Zn2SnGeN4 [Pc] was studied in r2SCAN+rVV10, where its formation energy equals -0.26 eV per atom.